Calculated properties

Within PBEsol, t-Hf0.5Zr0.5O2 (space group P42/nmc) co-doped with 3.12% Al and 3.12% Gd on cation sites plus 1.56% compensating V_O per O site (0 GPa, Hf15Zr15AlGdO63 quasirandom supercell, single configuration) (remark: the same calculation in r2SCAN+rVV10 missed its lab check) is found to have an E − E_Pca2_1 of 10.2 meV per formula unit.
The complex formed by C substituting for O and F substituting for O in corundum (aluminum(III) oxide) (charge +1, spin 1, about C1 symmetry, nucleus: F with 2 Al at 1.87 to 1.97 Å, part of the defect, 2.74 Å from the atom with the most spin) was studied in HSE06 (remark: the ground state is unsure), where its Voronoi atomic spin population ρ equals 0.002 electrons and its spin-up minus spin-down p occupation in the atom's PAW sphere equals 0.002 electrons.
Within DD-r²SCAN, the complex formed by Ba substituting for Hf and Ta substituting for Hf in baddeleyite-type hafnium(IV) oxide (net magnetization 1 μB (q = 0), 0 μB (q = -1), metastable geometry for q = -1) (remark: one charge is never the lowest (negative U); the host also self-traps holes; from an extrapolated curve; such barriers missed their lab check, and real ones can be far lower) is found to have an E_b,p (classical, CC diagram, q = -1 before capture) of 0.10 eV.
the reaction Ir(hfac)(CO)2(g) + 15/2 N2O(g) → Ir(s) + 5/2 CF2O(g) + 9/2 CO2(g) + 15/2 N2(g) + HF(g) (hfac: hexafluoroacetylacetonate) was studied in CCSD(T) with measured sublimation enthalpies, where its ΔH_298K for the reaction equals -23.80 eV.
A C atom (in C2HF3O2; bonded to 2 O and C, and to N of the surface) of reacted CF3COOH (inserted into a surface Si-N bond) on amorphous Si2N2O surface with NH2, OH and NH densities of 1.7, 3.4 and 3.4 nm⁻², respectively (coverage = 0.85/nm2) was studied in r²SCAN ΔSCF on r²SCAN+rVV10 geometries (remark: not checked against measurements; one small patch, and a learned potential made the glass; the surface is metastable, as it has a lower form; other products may be lower), where its C 1s XPS chemical shift referenced to the C atom bonded to C and 2 O in the free CF3COOH molecule equals -1.62 eV, its initial-state C 1s CLS vs. C with 2 O and one C as nearest neighbors in CF3COOH vapor equals 0.26 eV and its C 1s final-state shift vs. C with 2 O and one C as nearest neighbors in CF3COOH vapor equals -1.88 eV.
the entrance-channel complex of the gas-phase protolysis reaction Ni(acac)2 + (CH3)3CNH2 = Ni((CH3)3CNH)(acac) + Hacac (triplet; Hacac: acetylacetone (enol), acac: acetylacetonate) was studied in ωB97X-V, where its H-O internuclear distance for the bond formed in going from reactants to products equals 2.74 Å and its Mayer bond order for the hydrogen–oxygen bond established in the course of the reaction equals 0.00.
Within r²SCAN+rVV10, a free-standing (01-11) film of 6 cation layers cut from hexagonal (P-3m1) La2O3 (2 F for each of 3 O removed from each face per 55 Å² cell, 2×1, Miller indices referred to a 3.9 × 3.9 × 6.1 Å cell) (remark: not checked against measurements) is found to have an effective co-ordination number of cation layer 1, counting inwards from each face and averaging the two of 6.3, an effective co-ordination number of cation layer 2, counting inwards from each face and averaging the two of 6.4 and an effective co-ordination number of cation layer 3, counting inwards from each face and averaging the two of 6.0.
An ordered monolayer of the amine C10H6F17N (R-NH2 → RNH2*, R = 1H,1H,2H,2H-perfluorodecyl) on unmodified ZrO2(001) in the monoclinic phase was studied in BEEF-vdW on rev-vdW-DF2 geometries (remark: not checked against measurements; the surface may rebuild to a lower form; a small difference, which magnifies errors; at one density or more, includes a rearrangement of the surface), where its reaction energy ΔE_r per molecule inserted into the monolayer (from 1.86 to 2.48 molecules/nm², negative if downhill) equals -2.2 eV and its reaction energy ΔE_r per molecule inserted into the monolayer (from 2.48 to 3.73 molecules/nm², negative if downhill) equals -1.8 eV.
Within BEEF-vdW on rescaled rev-vdW-DF2 geometries, Ru antisite (Al site, 2.1 Å below the surface) in Al/Ru-terminated RuAl(110) (remark: the same calculation in rev-vdW-DF2 missed its lab check on pure metals; magnetic, but relaxed without spin) is found to have a formation energy of substitutional Ru on the Al site (referenced to the elemental solids) of 2.21 eV.
Within LDA, polar orthorhombic (Pca21) Hf0.5Zr0.5O2 with Y on 6.25% of the cation sites and W on 3.12% of the cation sites (at zero stress, one Zr15Hf14Y2WO64 SQS realization, spatially uniform switching, roles of polar and spacer layers exchanged) (remark: the same calculation in r2SCAN+rVV10 missed its lab check; real films switch at far lower fields) is found to have an E_c,int from the path's maximum slope, forward direction of 12.2 MV/cm and an intrinsic coercive field for backward switching, from the steepest slope of the energy path of 11.3 MV/cm.
Al on Ti's site next to interstitial H in rutile TiO2 (P42/mnm) (charge 0) was studied in r2SCAN (remark: such values missed their lab check), where its initial-state shift in O 1s core-electron binding energy (ΔCEBE) from its perfect-crystal value, for a single atom 1.0 Å from the defect center equals 0.67 eV, its initial-state shift in O 1s core-electron binding energy (ΔCEBE) from its perfect-crystal value, for a single atom 1.7 Å from the defect center equals -0.20 eV, its initial-state shift in O 1s core-electron binding energy (ΔCEBE) from its perfect-crystal value, for a single atom 2.1 Å from the defect center equals -0.22 eV, its initial-state shift in O 1s core-electron binding energy (ΔCEBE) from its perfect-crystal value, for a single atom 2.3 Å from the defect center equals -0.23 eV, its initial-state O 1s core-level binding-energy shift relative to the perfect crystal (single atom 2.7 Å from the defect center, lower value of the 2 inequivalent sites at that distance) equals -0.16 eV and its initial-state O 1s core-level binding energy shift relative to the pristine crystal for an atom 2.7 Å from the defect center (higher value of 2 inequivalent site types at that distance) equals -0.07 eV.
the gas-phase conversion of GeCl3F to GeCl2F2 via protonolysis by HF with release of HCl was studied in ωB97X-D3(BJ), where its S(TS) − S(separated reactants) at 298 K and 1 bar on the singlet spin surface equals -142.0 J/(mol K) and its ZPVE term in the enthalpy barrier for the singlet channel with respect to infinitely separated reactants equals -1.4 kJ/mol.